{"compound": "amorphous HfO₂ on an amorphous SiO₂ substrate", "system": "Hf atom (bonded to 6 O at 1.97 to 2.73 Å; 2.1 Å from the defect's centre; 4.8 Å into the amorphous HfO2 from the other interface) at an O vacancy (charge +1; spin moment 1 μB; 5.5 Å into the amorphous HfO2 from the interface) in a stack", "method": "PBEsol ΔSCF on HSE06 geometries", "remark": "atoms' shifts narrowly missed their lab check; one small model of the interface; the frozen core made Hf's shifts 21% too large in test molecules", "initial-state part of the Hf 4f shift (relative to the mean line inside the amorphous HfO2 without the defect) [eV]": -0.14, "final-state (screening) part of the Hf 4f shift (relative to the mean line inside the amorphous HfO2 without the defect) [eV]": -0.33}
{"compound": "an extra Mn atom in organosilicate glass (SiCOH) with one methyl group to each Si", "system": "charge +2, Fermi level at mid-gap, mean over cells' lowest sites", "method": "HSE06 on r2SCAN geometries", "remark": "not checked against measurements; the glass is a bond-switching model", "solution energy (against a free Mn atom) [eV]": -0.29}
{"compound": "Co(CO)₃(NO) adsorbate on the CoAl(110) slab with mixed Al–Co termination and a pre-existing adlayer of 4.4 CH₃ units per nm²", "system": "slab cell with a surface area of 0.91 nm²", "method": "r2SCAN+rVV10//rev-vdW-DF2", "remark": "the same calculation in rev-vdW-DF2 missed its lab check on clean surfaces; the layer rearranges into a higher form than its reference, and a lower one may exist; an adsorbed state may be short-lived; the slab's lower magnetic state isn't used", "change in adsorption energy from the clean surface (positive if weaker) [eV]": 0.40}
{"compound": "AlH3(N(CH3)3) adsorbed on Al/Ni-terminated NiAl(110) precovered with 2.4 dmap per nm²", "system": "1.64 nm² cell, dmap: 1-dimethylamino-2-propoxide", "method": "optB88-vdW//rev-vdW-DF2", "remark": "the same calculation in rev-vdW-DF2 missed its lab check on clean surfaces; the layer has a lower arrangement that the search missed; the clean surface's cell may differ in width", "change in adsorption energy from the clean surface (positive if weaker) [eV]": 0.05}
{"compound": "amorphous In-Ga-Zn-O (In:Ga:Zn = 1:4:1)", "system": "Zn atom (bonded to 4 O; 3.97 Å from the defect) at an O vacancy holding one H (charge +1; as H on metal; the missing O was bonded to 2 Ga and 1 Zn; nearest metals Zn at 1.6 Å, Ga at 1.7 Å, Ga at 3.1 Å, Ga at 3.1 Å and Ga at 3.3 Å)", "method": "r2SCAN meta-GGA", "remark": "not checked against measurements; a learned potential made the glass; without the cell's charged background, about 0.2 eV higher per unit of positive charge; with the core hole its sign may differ", "initial-state Zn 1s binding-energy shift (relative to its element's mean in the defect-free film) [eV]": -0.31, "initial-state Zn 1s binding-energy shift (relative to the same atom without the defect) [eV]": -0.45}
{"compound": "AlN", "system": "substitutional C impurity at the Al site, charge +2, Cs symmetry, local vibrational mode: the highest of 3", "method": "RPBE at r2SCAN's lattice", "harmonic wavenumber [cm-1]": 1088}
{"compound": "clean NiO(100) slab", "system": "etch step CF3I(g) → CF3 (near the surface, with no covalent bond to it) + I (on 2 Ni) (CF3I breaking its C-I bond), 1.38 nm² slab cell", "method": "r2SCAN+rVV10", "remark": "a structure isn't fully relaxed; no Hubbard U", "Bader charge of the reacting Ni atom at the transition state [e]": 1.18, "Bader charge of the reacting O atom at the transition state [e]": -1.24, "Bader charge of the reacting C atom at the transition state [e]": 1.94, "Bader charge of the reacting I atom at the transition state [e]": -0.48}
{"compound": "β-Si₃N₄", "system": "substitutional C impurity at the N site paired with a substitutional B impurity at the Si site, on N bonded to 3 Si at 1.73 Å on average, magnetization 0 μB per cell at charge +2 and 1 μB per cell at charge +1", "method": "HISS", "mass-weighted displacement ΔQ between the charge states (+2/+1) [amu^½ Å]": 3.87, "largest displacement of an atom between the charge states (+2/+1) [Å]": 0.57}
{"compound": "the reaction RuF5* → RuF4* + F* on Ru/Si-terminated CsCl-type RuSi(110) precovered with 16.5 Ru per nm²", "system": "0.97 nm² cell", "method": "optB88-vdW//rev-vdW-DF2", "remark": "the same calculation in rev-vdW-DF2 missed its lab check on clean surfaces' barriers; the program warned about an electronic state; it may split as it lands", "activation barrier from the adsorbed reactant [eV]": 0.39}
{"compound": "rutile GeO₂ (P42/mnm) with a 6.25% Ta fraction on the Ge sublattice (2.2×10²¹ cm⁻³)", "system": "periodic dopants in the neutral charge state, lattice vectors of the r2SCAN-relaxed undoped host, spin-orbit effects omitted", "method": "r2SCAN meta-GGA", "remark": "not checked against measurements; dopant states pin the Fermi level, so the carrier count is an estimate", "mean energy of the second-lowest majority-spin Ta d level in the conduction band (above the valence band edge) [eV]": 4.80, "bottom of the second-lowest majority-spin Ta d level in the conduction band (above the valence band edge) [eV]": 4.35, "top of the second-lowest majority-spin Ta d level in the conduction band (above the valence band edge) [eV]": 5.15, "filling of the second-lowest majority-spin Ta d level in the conduction band [%]": 0.0, "share on Ta of the second-lowest majority-spin Ta d level in the conduction band [%]": 64}
{"compound": "a Ga vacancy near the interface of Si3N4 on the polar faces of Al0.25Ga0.75N", "system": "0.7 Å into the Al0.25Ga0.75N from interface 1, the metal face, (0001), of Al0.25Ga0.75N against Si3N4, at a site bonded to 4 N", "method": "TASK", "remark": "one site in one model; a metastable level in HSE06; includes a wider rearrangement of the stack; not converged with the cell's size; the same calculation in HSE06 missed its lab check", "transition level above valence band of Al0.25Ga0.75N (+3/+2) [eV]": 0.57}
{"compound": "layered hexagonal AlN co-doped with 16.7 cat% Zn and 16.7 cat% Ti, held flat", "system": "in-plane lattice fixed to that of wurtzite (0001) at +3% biaxial strain, one Al₃₂Zn₈Ti₈N₄₈ special quasirandom structure", "method": "r2SCAN+rVV10", "volume per cation site [Å³]": 20.03, "c/a ratio": 1.337, "mean in-plane stress (positive if tensile) [GPa]": -11.2}
{"compound": "clean Mo(110)", "system": "ordered monolayer of the carboxylic acid C12H25NO2 (R-COOH → RCOO* + ½ H2, R = 11-aminoundecyl), surface density 4.77 molecules per nm², 1 in each cell", "method": "rev-vdW-DF2", "remark": "not checked against measurements", "work function of the uncoated surface [eV]": 4.83}
{"compound": "shorted capacitor of polar (Pca21) Hf0.5Zr0.5O2 (001) on Ti-ended TiN(111) and under W(110)", "system": "8 cation planes thick, ordered alloy, rock-salt TiN and bcc W strained to fit the film, abrupt single-domain model, polarization counted from cubic fluorite, polarized away from the top interface", "method": "TASK on r2SCAN+rVV10 geometries", "remark": "the same calculation in HSE06 missed its lab check; the film became distorted at an interface", "electron barrier (interface that the polarization points toward) [eV]": 0.53}
{"compound": "anatase-type TiO₂ doped with 1 Ti-site Zn and 2 O-site F per 16 formula units", "system": "fully optimized lattice, most stable atomic arrangement found", "method": "DFT-LDA", "remark": "the same calculation in r2SCAN+rVV10 missed its lab check; these methods wrongly put other TiO2 phases below rutile", "energy relative to the rutile phase [meV per formula unit]": -4.6}
{"compound": "RuAl (CsCl-type) Σ9[11̄0](221) STGB with Ti on Ru sites", "system": "1.25 at/nm² of solute", "method": "LAK + Landauer transport", "remark": "the same calculation in r2SCAN missed its lab check on pure metals' clean boundaries; may not be converged", "specific resistance added to the clean boundary's [fΩ m²]": 0.264, "specific resistance [fΩ m²]": 1.16, "mean electron reflection probability [%]": 61.6, "Landauer conductance per area [×10¹⁵ S/m²]": 0.5286}
{"compound": "F at an interstitial site in amorphous Ga-Zn oxide (Ga:Zn = 5:1 at. ratio)", "system": "fluoride-type F with two Ga nearest neighbors (1.94, 1.96 Å), defect in the -1 state", "method": "r2SCAN meta-GGA", "remark": "a learned potential made the glass", "highest harmonic wavenumber of the defect's atoms, with the host held [cm-1]": 473, "Bader charge of that F [e]": -0.81}
{"compound": "gas-phase reaction Al(N(CH₃)₂)3 + CH₃ → Al(CH₃NCH₂)(N(CH₃)₂)2 + CH₄", "method": "transition-state theory with Eckart tunneling on r2SCAN-D4//ωB97X-D3(BJ)", "log10 of the rate constant in cm³ molecule⁻¹ s⁻¹ (100 °C, high-pressure limit)": -14.7, "log10 of the rate constant in cm³ molecule⁻¹ s⁻¹ (200 °C, high-pressure limit)": -14.4, "log10 of the rate constant in cm³ molecule⁻¹ s⁻¹ (300 °C, high-pressure limit)": -14.0, "log10 of the rate constant in cm³ molecule⁻¹ s⁻¹ (400 °C, high-pressure limit)": -13.8}
{"compound": "bare TiN(100)", "system": "C atom (in C6H18HfN3; bonded to 3 H and N; one of 6 alike) of the adsorbed product of the step Hf(NMe2)4 → Hf(NMe2)3* + NMe2*, coverage 0.86 per nm²", "method": "RPBE ΔSCF on r2SCAN+rVV10 geometries", "remark": "not checked against measurements; the program warned about the relaxation's electronic state; the product may have lower forms; the hole is probably overscreened in this small cell", "core-level C 1s binding-energy shift (relative to C bonded to 3 H and N in gaseous Hf(NMe2)4, a mean over 8 such atoms, after adding the adsorbate-free surface's work function) [eV]": -1.63}
{"compound": "solid Rh(C12H15Si)(cod) (C12H15Si has SMILES C[Si](C)(C)[c-]1ccc2ccccc21)", "system": "molecular crystal, space group Pbca, 8 formula units per primitive cell, hypothetical packing copied from the Co analogue", "method": "r2SCAN-D4//rev-vdW-DF2", "remark": "the same calculation in rev-vdW-DF2 missed its lab check on differences between like compounds", "static sublimation energy (no vibrations) [kJ/mol]": 115.5, "sublimation enthalpy at 298 K (estimated as the static energy minus 2RT) [kJ/mol]": 110.6, "D4 dispersion part of the static sublimation energy [kJ/mol]": 84.3}
{"compound": "gaseous Rh(NH3)", "system": "name: amminerhodium", "method": "binary-encounter-Bethe (BEB) theory on G0W0 levels//ωB97X-D3(BJ)", "remark": "not checked against measurements", "peak total electron-impact ionization cross section [Å²]": 14.1, "electron energy at the peak of the ionization cross section [eV]": 64}
{"compound": "ZrF₄ (β polymorph), (100) surface", "system": "ligand transfer F* + TiCl4 → Cl* + TiFCl3, which hands Cl to a top Zr atom (originally bonded to 6 F; already with 2 Cl in place of as many F), 1.54 nm² slab cell", "method": "transition-state theory on r2SCAN+rVV10", "remark": "this method missed its lab check on barriers; a higher saddle may lie on the way; other bonds change too; the barrier may be largely the molecule's release from another site; the products lie above the transition state; the saddle may be that of another motion", "log10 of the rate of crossing the barrier in s⁻¹ (from the gas at 1 Torr, per free site, 250 °C)": 3.8, "log10 of the rate of crossing the barrier in s⁻¹ (from the gas at 1 Torr, per free site, 350 °C)": 3.2, "log10 of the rate constant of crossing the barrier in s⁻¹ (from the adsorbed state, 150 °C)": 7.9, "log10 of the rate constant of crossing the barrier in s⁻¹ (from the adsorbed state, 250 °C)": 8.7, "log10 of the rate constant of crossing the barrier in s⁻¹ (from the adsorbed state, 350 °C)": 9.3}
{"compound": "the reaction SiH2I2* → SiHI2* + H* on Si-terminated CoSi2(111) precovered with 3.4 acac per nm²", "system": "1.49 nm² cell, acac: acetylacetonate", "method": "rev-vdW-DF2", "remark": "this method missed its lab check on clean surfaces' barriers; the surface itself rearranges; the layer rearranges into a lower form than its reference; the layer has a lower arrangement that the search missed; counts from the reactant's rearranged layer; the top may be too high, as its layer is in a higher form than the reactant's", "activation barrier from the adsorbed reactant [eV]": 1.26}
{"compound": "amorphous In-Ga-Zn-O (In:Ga:Zn = 2:1:2)", "system": "O atom (of a hydroxyl; neighbours Zn at 1.96 Å (which has 4 O), Zn at 1.96 Å (4 O), Zn at 2.19 Å (5 O); H at 0.978 Å; 0.98 Å from the defect) at interstitial H (charge +1; as a hydroxyl; nearest metals Zn at 2.4 Å, Zn at 2.5 Å, Zn at 2.5 Å, In at 2.6 Å and In at 3.0 Å)", "method": "LAK with a full core hole on r2SCAN geometries", "remark": "such values missed their lab check; a learned potential made the glass; includes a lasting rearrangement of the glass", "shift of the onset of the O K-edge absorption (relative to the same atom without the defect) [eV]": 1.80, "shift of the centroid of the O K-edge absorption (relative to the same atom without the defect) [eV]": 1.00}